Fe3MnPtNi (P4mm), -2.25% biaxial strain in the (001) plane, other dimensions held
functional: DFT (PBEsol)
remark: doubtful
density of states within about 0.2 eV of the Fermi energy: 0.890 states/eV per atom
spin polarization near EF: 3.92 %
maximum site-projected spin moment: 2.536 μ_B
strain energy: 20.01 meV atom⁻¹
average in-plane stress (tensile positive): -12.80 GPa

cubic LaAlO3 (Pm-3m), uniaxially strained by -1.5% along [111]
functional: PET-OMAD-S (machine-learned potential)
frequency of the lowest Γ-point optical mode (negative values denote imaginary frequencies): 92.99 cm⁻¹

CaP6 (Pm-3m)
functional: MS2
mean atomic volume: 28.7 Å3/atom

Ga2NP (P-6m2)
functional: DFT (LDA)
remark: doubtful: it relaxed to a cell whose proportions differ from the given one's by over 8%
formation enthalpy: 0.37 eV/atom

Sr2InPO6 (Fm-3m)
functional: DFT (r2SCAN)
remark: doubtful
harmonic mean of the directional hole effective masses: 1.067 m₀

Si3Sn (P-4m2), ε_biax = +1.6% in the (001) plane
functional: MACE-MPA-0 (machine-learned potential)
remark: without LO-TO splitting
ω_max(Γ): 387 cm⁻¹

TaWMo2Se8 (Pmm2)
functional: PBE+D3(BJ)
remark: doubtful
density of states within about 0.4 eV of the Fermi energy: 0.272 states/eV per atom

GeSb2Se2Te2, freestanding sheet, both in-plane lattice constants changed by +0.75%
functional: DFT (PBEsol)
average nearest-neighbor distance: 2.851 angstrom
geometric thickness (center to center of the outermost atoms): 10.55 angstrom
smallest first-neighbour distance of tellurium: 2.960 angstrom
maximum distance from Te to its first-shell neighbors: 3.129 angstrom